1. Nb4HfN (I4/mmm), spin-orbit: if heavy: derived from Eliashberg theory (on r2SCAN's linear response, with PBEsol's spin-orbit correction) depairing current density without defects 54 MA/cm²
2. TcMo2W (Fm-3m), spin-orbit: if heavy: derived from Eliashberg theory (on r2SCAN's linear response, with PBEsol's spin-orbit correction) depairing current density without defects 439 MA/cm²
3. NbTi5Te2 (P-4m2), spin-orbit: if heavy: derived from Eliashberg theory (on r2SCAN's linear response, with PBEsol's spin-orbit correction) depairing current density without defects 87 MA/cm²
4. Nb2TaTe (P4/nmm), spin-orbit: if heavy: derived from Eliashberg theory (on r2SCAN's linear response, with PBEsol's spin-orbit correction) depairing current density without defects 43 MA/cm²
5. TaTi4N5 (R3m): derived from Eliashberg theory (on r2SCAN's linear response, with PBEsol's spin-orbit correction) depairing current density without defects 35 MA/cm²